First-principles data

[optPBE-vdW] Ga4BP4Sb in R3m, at 3 GPa: density of states within about 0.2 eV of the Fermi level = 0.111 states/eV per atom
[mBEEF] Pt3NaB in P6/mmm: density of states within about 0.2 eV of the Fermi level = 0.280 states/eV per atom
[r2SCAN-L] L12 InAg3, sheared by +1.12% between the [001] and [110] axes: density of states within about 0.2 eV of the Fermi level = 0.311 states/eV per atom, mean Fermi velocity = 11.98 10⁵ m/s, energy relative to the unstrained cell = -0.027 meV/atom, shear stress = 0.109 GPa
[DFT (PBEsol)] scandium monotelluride (ScTe) in P-6m2: density of states within about 0.2 eV of the Fermi level = 1.313 states/eV per atom, mean Fermi velocity = 2.607 10⁵ m/s, Drude plasma energy (mean over directions) = 3.597 eV, Drude plasma energy (in the basal plane) = 3.699 eV, Drude plasma energy (along c) = 3.384 eV, resistivity times mean free path, ρλ (mean over directions) = 12.04 10⁻¹⁶ Ω m²
[HISS+SOC] SnPtY in P63mc: density of states within about 0.2 eV of the Fermi level = 0.586 states/eV per atom
[AM05] GaCuPdBa in R3m, +1.5% biaxial strain parallel to (0001): density of states within about 0.2 eV of the Fermi level = 0.608 states/eV per atom, mean Fermi velocity = 4.949 10⁵ m/s, energy relative to the unstrained cell = 4.983 meV/atom, mean in-plane stress, positive in tension = 2.418 GPa
[DFT (r2SCAN)] Y3MgC in Pm-3m: density of states within about 0.2 eV of the Fermi level = 1.227 states/eV per atom, shear modulus (Hill average) = 37.17 GPa, Young's modulus (Hill average) = 94.38 GPa, elastic constant C11 = 102.2 GPa, elastic constant C12 = 51.31 GPa, elastic constant C44 = 47.89 GPa
[MS2] Sn2GaMgBa in I-4m2: density of states within about 0.2 eV of the Fermi level = 0.543 states/eV per atom
[PBEsol+SOC] SnPt2Ir in P4/mmm: density of states within about 0.2 eV of the Fermi level = 0.582 states/eV per atom
[vdW-DF] Zn2NiFe in P4/mmm: density of states within about 0.2 eV of the Fermi level = 0.545 states/eV per atom, mean Fermi velocity = 4.136 10⁵ m/s, spin polarisation near the Fermi level = -39.70 %, largest spin moment on one atom = 2.505 μB
[vdW-DF3-opt1] Cu7Ge in Fm-3m (remark: doubtful: the k-mesh, or the interpolation on it, may be too coarse): density of states within about 0.2 eV of the Fermi level = 0.270 states/eV per atom
[HSE12s] Zn2Cu2Ca in I4/mmm: density of states within about 0.2 eV of the Fermi level = 0.331 states/eV per atom
[vdW-DF2] Pd5Mn in P-62m, sheared by +6.75% between the [1-100] and [11-20] axes (remark: not the ground state): density of states within about 0.2 eV of the Fermi level = 1.059 states/eV per atom, spin polarisation near the Fermi level = 12.81 %, largest spin moment on one atom = 4.051 μB
[DFT (LDA)] GaCu2Si in P4/mmm, at the lattice parameters of Ni2GaSi: density of states within about 0.2 eV of the Fermi level = 0.358 states/eV per atom
[LDA (VWN)] Bi2SrS6 in P-31m: density of states within about 0.2 eV of the Fermi level = 0.415 states/eV per atom
[WC] GaAu2MgCa in I-4m2: density of states within about 0.2 eV of the Fermi level = 0.475 states/eV per atom
[DFT (PBEsol)] PtNiNb6 in Pm-3: density of states within about 0.2 eV of the Fermi level = 1.146 states/eV per atom, shear modulus (Hill average) = 87.44 GPa, Young's modulus (Hill average) = 230.4 GPa, elastic constant C11 = 394.1 GPa, elastic constant C12 = 118.2 GPa, elastic constant C44 = 63.90 GPa
[HSE03] NbHfO4 in I-4m2, P = 4 GPa: density of states within about 0.2 eV of the Fermi level = 0.576 states/eV per atom
[DFT (r2SCAN)] Ir2TaTi in Pm, at the lattice parameters of ZrTaIr2: density of states within about 0.2 eV of the Fermi level = 0.652 states/eV per atom, mean Fermi velocity = 3.440 10⁵ m/s, Drude plasma energy (mean over directions) = 3.979 eV, resistivity times mean free path, ρλ (mean over directions) = 12.85 10⁻¹⁶ Ω m²
[DFT (PBEsol)] RhPt3 in Pm-3m, P = 4 GPa: density of states within about 0.2 eV of the Fermi level = 1.759 states/eV per atom, mean Fermi velocity = 3.268 10⁵ m/s
[HLE17] Al3Fe2Mn in P4/mmm, P = 8 GPa: density of states within about 0.2 eV of the Fermi level = 0.919 states/eV per atom, spin polarisation near the Fermi level = -60.35 %, largest spin moment on one atom = 3.213 μB
[BEEF-vdW] Mo8FeW in P-1 (remark: not the ground state): density of states within about 0.2 eV of the Fermi level = 0.695 states/eV per atom, spin polarisation near the Fermi level = 9.78 %, largest spin moment on one atom = 2.460 μB
[DFT (r2SCAN)] Bi2SnCdK2 in P3m1, at the lattice parameters of K2PbSnBi2: density of states within about 0.2 eV of the Fermi level = 0.182 states/eV per atom
[DFT (LDA)] CuCdOS in P4/nmm, +1.5% biaxial strain parallel to (100): density of states within about 0.2 eV of the Fermi level = 0.273 states/eV per atom